First-principles data

Within r2SCAN+U, WCa2O5 [P21] (temperature: 300) is found to have a lattice thermal conductivity along the c axis at 300 K (BTE, r2SCAN+U) of 2.16 W m⁻¹ K⁻¹.
Within PBEsol, Al2Be3Pd [P63/mmc] is found to have a volume per atom of 12 Å3/atom.
Within r2SCAN+rVV10, Hf2Ge3 [Pmmn] is found to have a K0 of 130 GPa.
Within r2SCAN, Nb2Ta2CaNa2O8 [Pbcm] is found to have a formation enthalpy of -2.7 eV atom⁻¹.
Within r2SCAN, Bi3Pb2Ir6S2 [R-3m] is found to have a ρ of 13.89 g cm⁻³, an E_coh of 4.61 eV atom⁻¹ and a N(EF) of 0.347 per eV per atom.
Within r2SCAN, CrAuAg2S4 [Pbam] is found to have a calculated bandgap energy of 1.0 eV.
Within r2SCAN+rVV10, ordered Mg0.5Cd0.5Sb2 [F222] is found to have a ρ of 5.54 g cm⁻³ and an E_coh of 2.52 eV atom⁻¹.
Within r2SCAN, Sr2SiO4 [C2/c] is found to have a calculated bandgap energy of 4.8 eV.
ZnBeSb4 [P41] (temperature: 300) was studied in Boltzmann equation in r2SCAN, where its direction-averaged lattice contribution to the thermal conductivity at 300 K from Boltzmann transport theory at the r2SCAN level equals 9.29 W m⁻¹ K⁻¹, its smallest principal value of the lattice thermal conductivity tensor at 300 K from the Boltzmann transport equation with r²SCAN equals 8.14 W m⁻¹ K⁻¹, its r2SCAN Boltzmann-transport lattice thermal conductivity anisotropy (highest/lowest direction) at 300 K equals 1.21, its average relative linewidth ⟨Γ/ω⟩ at 300 K from the r2SCAN phonon Boltzmann equation equals 0.53 % and its Wigner coherence term as a fraction of the total lattice thermal conductivity at 300 K (r2SCAN, Boltzmann transport) equals 0.63 %.
AlZn [P63/mmc] was studied in r2SCAN, where its modulus of rigidity equals 29 GPa and its tensile modulus equals 78 GPa.
Within HSE06, CoBe3S4 [Pmn21] is found to have a calculated bandgap energy of 3.4 eV.
Within r2SCAN, TaOBr3 [I4/mmm] is found to have a high-frequency dielectric constant ε∞ (r2SCAN) of 3.28.
Sc3As2Te [P-3m1] was studied in r2SCAN+rVV10, where its net magnetization equals 0.0 μ_B/atom.
the TiO2-OI(211) surface was studied in r2SCAN, where its surface energy per unit area equals 1.0 J m⁻². Measurements on TiO2 (brookite, Pbca) find a mean surface energy of 1 J/m² (calorimetry).
The (311) surface of HfZrCu [Fmmm] was studied in r2SCAN, where its surface energy per unit area equals 1.8 J m⁻².
Within r2SCAN, Ta2Ge [Pnma] is found to have a net magnetization of 0.0 μ_B/atom.
tetragonal TiSrO3 was studied in r2SCAN, where its formation enthalpy equals -3.5 eV atom⁻¹. Measurements on TiSrO3 (Pm-3m) find a formation enthalpy of -1672.4 kJ/mol (298 K).
Bi2SnSb2 [P-3m1] was studied in r2SCAN, where its formation enthalpy equals 0.0 eV atom⁻¹.
Within r2SCAN, Ta4HfC4 [I4/m] is found to have a formation enthalpy of -0.7 eV atom⁻¹.
Within HSE06, ordered Cd0.5Zn0.5O [P3m1] is found to have a calculated bandgap energy of 1.5 eV.
Within HSE06, Ti2Gd2O7 [Fd-3m] is found to have a calculated lowest direct bandgap of 4.49 eV. Experiment gives it a band gap of 3.5 eV (cubic pyrochlore).
TiS2 [I-42d] was studied in HSE06, where its calculated lowest direct bandgap equals 2.65 eV, its ρ equals 2.28 g cm⁻³ and its decomposition energy (negative if stable) equals 273 meV per atom. In the lab, TiS2 (P-3m1) shows a density of 3.22 g/cm³ (293 K).
Within r2SCAN, In6Cu2O5Br5 [Immm] is found to have a net magnetization of 0.0 μ_B/atom.
Within r2SCAN, Nb2N [Pbcn] is found to have a K0 of 269 GPa.
Within Meep, on r2SCAN with the gap of HSE06, Ba4MgTiNb2O12 [R-3m] is found to have a WGP extinction ratio at 193 nm of 37.2 dB and a wire-grid transmittance T at λ = 193 nm of 27 %.
TcIrMg2O6 [Pc] was studied in r2SCAN, where its decomposition energy (negative if stable) equals 72 meV per atom and its N(EF) equals 0.26 per eV per atom.
Within Boltzmann equation in PET-MAD, on a structure that the potential relaxed and DFT didn't, TaCu3S4 [P-43m] (temperature: 300) is found to have an average κL at 300 K (MLIP, BTE) of 4.12 W m⁻¹ K⁻¹, a largest principal value of the lattice thermal conductivity tensor at 300 K (machine learning interatomic potential, phonon BTE) of 4.12 W m⁻¹ K⁻¹, a lattice thermal conductivity along the least conductive direction at 300 K (BTE, machine-learned potential) of 4.12 W m⁻¹ K⁻¹, a ratio of κL along the most conductive direction to that along the least conductive at 300 K (Boltzmann transport, ML interatomic potential) of 1.00, a mean phonon thermal conductivity κph at 300 K for isotopically pure material (Boltzmann transport, machine-learned force field) of 4.15 W m⁻¹ K⁻¹ and a MLIP-BTE average phonon linewidth normalized by frequency at 300 K of 3.01 %.
Bi3In [R-3m] was studied in r2SCAN+rVV10, where its formation enthalpy equals 0.0 eV atom⁻¹.
FeGaRh2O6 [R3] was studied in r2SCAN+U, where its largest site-resolved magnetic moment equals 3.92 μ_B and its E(lowest non-FM order) − E(FM) equals -2.5 meV per magnetic atom.
Within r2SCAN+DMFT at 600 K with no U on the anions, paramagnetic, from the conductivity under 0.5 eV, Ni10Ge2SbO16 [R-3m] (double counting: following, bands: r2scan, kelvin: 600, wavelength: 5000) is found to have a ħω_p (DMFT, σ(ω) integrated from 0 to 0.5 eV) of 1.98 eV.
Within r2SCAN, CaB4 [P4/mbm] is found to have a ρ of 2.65 g cm⁻³, a decomposition energy (negative if stable) of -19 meV per atom, an E_coh of 5.84 eV atom⁻¹ and a N(EF) of 0.13 per eV per atom.
Y9HgTaW5O32 [P2] was studied in PBEsol, where its net magnetization equals 0.0 μ_B/atom.